Calculations on SiClN(CH3)2 adsorbed on Co/Si-terminated CoSi2(110) with optB88-vdW//rev-vdW-DF2 (remark: the same calculation in rev-vdW-DF2 missed its lab check) yield a formation energy relative to CH$_{4}$(g), NH$_{3}$(g), SiH$_{4}$(g), HCl(g) and H$_{2}$(g) of -0.43 eV. With r2SCAN ΔSCF on r2SCAN+rVV10 geometries, we obtain for a surface Zn atom (bonded to 4 O; 1.3 Å below the adsorbate-free surface's top heavy atom; one of 2 alike) beside intact adsorbed AlCl3 on (0001) face of wurtzite-structure ZnO after hydroxylation, carrying 5.6 OH bridges per nm² (coverage 0.92 per nm²) (remark: its lab check passed, but had no case like this; the slab has an unscreened polarization field; partly dissociated, with a bond stretched by over 18%; the slab's own field lowers the top's lines by roughly 0.2 eV against the substrate's; at best metastable, as a reacted form is lower; a bond of the surface opens) a Zn 2p3/2 core-level shift with respect to the substrate line of 0.62 eV and a Zn 2p3/2 initial-state shift vs. the substrate line of 0.39 eV. With r2SCAN + T-matrix and Boltzmann transport, we obtain for a Rh-for-C substitution in 4H-carborundum (4H polytype, quasi-cubic (k) C site, charge -1, Rh relaxed off the site, no free-carrier scattering, 1e20 defects/cm³, averaged over directions) (remark: this method missed its lab check on dopants that give free carriers; the defect's scattering is probably a little low) a lattice contribution to thermal conductivity at room temperature including boundary scattering with L$_{b}$ = 20 nm of 22.9 W/(m·K), a lattice contribution to thermal conductivity at room temperature including boundary scattering with L$_{b}$ = 100 nm of 44.0 W/(m·K) and a lattice contribution to thermal conductivity at room temperature including boundary scattering with L$_{b}$ = 1000 nm of 68.6 W/(m·K). With r2SCAN on HSE06 geometries, we obtain for a Co-for-B substitution in c-boron nitride (charge 0, spin 1, about Cs symmetry, nucleus: B with 4 N at 1.55 to 1.58 Å, 2.58 Å from the atom with the most spin, mean of 2 alike) a nuclear quadrupole coupling constant of ¹¹B of -0.22 MHz and a spin-up minus spin-down electron count in the atom's Voronoi cell of 0.003 electrons. Calculations on an In atom (neighbours O at 2.07, 2.09, 2.14 and 2.27 Å; H at 1.98 Å; nearest metal Zn at 3.17 Å; 1.98 Å from the defect) at an O vacancy with one H 2.6 Å away (charge -1; as H on metal; the missing O was bonded to 2 In and 1 Zn; the metals nearest to the vacant site are In at 1.5 Å, In at 1.9 Å, Zn at 3.3 Å, Zn at 3.4 Å and Zn at 3.5 Å) in low-density a-InGaZnO$_{4}$ model with ρ = 5.53 g·cm⁻³ with LAK ΔSCF on r2SCAN geometries (remark: not checked against measurements; a learned potential made the glass; the structure isn't a minimum in HSE06; metals trap two of the electrons, and in HSE06 such forms are almost never as stable as charge +1; without the cell's charged background, about 0.2 eV higher per unit of positive charge) yield an In 3d core-level binding energy shift relative to the In average in the defect-free film of 0.07 eV. Calculations on the reaction CH3CH(CH3)OH* → CH3CH(CH3)O* + H* on Ru(0001) precovered with 1.3 dmpd per nm² (1.59 nm² cell, dmpd: 2,4-dimethylpentadienyl) with r2SCAN+rVV10//rev-vdW-DF2 (remark: the same calculation in rev-vdW-DF2 missed its lab check on clean surfaces' barriers; any barrier to entering the layer is left out) yield a saddle-point energy with respect to the gaseous reactant of -0.33 eV. With r2SCAN, we obtain for diffusion of interstitial S in cubic rhodium aluminide (RhAl) in Pm-3m, cubic (at the highest saddle for diffusion in three dimensions, S next to 4 Al and 2 Rh) a Bader charge on S of -1.46 e and a S Bader volume of 15.9 Å3. Calculations on As on Ga's site near the interface of Al2O3 on cation-terminated In0.5Ga0.5As(001) (9.3 Å into the In0.5Ga0.5As from interface 2, the lower cation-terminated (001) face of In0.5Ga0.5As against Al2O3) with TASK (remark: one site in one model; the same calculation in HSE06 missed its lab check) yield a +2/+1 CTL relative to the In$_{0.5}$Ga$_{0.5}$As VBM of 0.07 eV and a +1/0 CTL relative to the In$_{0.5}$Ga$_{0.5}$As VBM of 0.42 eV.